Computed values

2H-MoS₂, nearest-neighbor Va_Mo–Va_S pair, 2H polytype, at the measured lattice, charge 0, atom: S with 2 Mo at 2.35 to 2.36 Å, 2.5 Å from the defect / r²SCAN / ground-state partial charge on sulfur from Bader analysis -0.56 e / Bader charge difference Δq of S (defective minus pristine crystal) 0.06 e
InGaZnO₄ (amorphous, quench rate = 3 K/ps), Zn atom (bonded to 4 O; 3.82 Å from the defect) (the higher in coupling of 2 such) at an O vacancy holding two H (charge 0; as two H on metals; the missing O was bonded to 2 In, 1 Ga and 1 Zn; nearest metals Ga at 1.7 Å, Zn at 2.0 Å, In at 2.2 Å, In at 2.6 Å and Zn at 3.3 Å) / LAK on r2SCAN geometries (remark: such values missed their lab check; a learned potential made the glass) / C_Q(⁶⁷Zn) 27.1 MHz
gas-phase reaction Si(CH3)3(NHSi(CH3)3) + cyclo[NHSiH2NHSiH2] → Si(CH3)3(cyclo[NSiH2NHSiH2]) + Si(CH3)3(NH2), second reactant: a molecular model of a silazane ring of two Si; surface modeled: silicon nitride / ωB97X-D3(BJ) / r_Si–N (new bond in product 1) 1.73 angstrom / Si-N Mayer BO (bond formed, product 1) 1.06 / Hirshfeld charge of the reaction-site Si atom in the first product 0.43 e / length of the newly formed H–N bond in the second product 1.01 angstrom / Mayer bond index for the H-N bond formed in the second product 0.95
Ruddlesden-Popper Ba3Ti2O7, (001) film at 0% biaxial strain, space group Fmm2, the ideal Ruddlesden-Popper cell's axes a ≤ b / PBEsol (remark: not checked against measurements; functionals disagree on how polar it is; the cell is polar, so this may be a frozen ferroelectric's response) / ionic polarization P_ion (nominal charges) 12.4 μC cm⁻²
freestanding (101)-oriented tetragonal HfO₂ (P42/nmc) thin film with a thickness of 6 cation layers, indexed on a 3.6 × 3.6 × 5.2 Å cell, bare, doped with 1 Nb for Hf and 1 N for O per 45 Å² cell, dopants in the outermost cation layer / r2SCAN on r2SCAN+rVV10 geometries (remark: not checked against measurements; the doped film is only metastable) / solution energy (taking up monoclinic NbON and giving off monoclinic HfO2) 0.217 eV per Nb / change in vacuum-level discontinuity on dopant incorporation (surface near the dopants minus remote surface) -0.09 eV
H-terminated Ge(001)-(2×1), reaction BH3(g) + H* → BH2* + H2(g) (exchange with a surface group; the two bonds swap partners) at a surface Ge atom, surface cell area 2.56 nm² / r2SCAN+rVV10 / zero-point energy correction to the reaction energy from the separated reactants to the separated products -0.07 eV
fifth intermediate in the aqueous cleavage of the Si-N bond of Si(NH2)F2-N(SiH3)2 (a cluster model of silicon nitride) by H3PO4, 3 further explicit waters, etchant at 1 mol/L, associative path; at this point: adduct / ωB97M-V/SMD//B3LYP-D4 / WBI(Si–N_leaving) 0.45 / charge of the central Si in Knizia's intrinsic atomic orbital scheme 1.86 e / charge of the departing N atom in the intrinsic atomic orbital basis -1.08 e
the reaction TaCp(CO)4* → TaCp(CO)3* + CO* on Si-terminated TaSi2(10-12) / RPBE//rev-vdW-DF2 (remark: this method puts whole depositions too far uphill; the surface itself rearranges) / ΔE_rxn (species adsorbed separately) -1.93 eV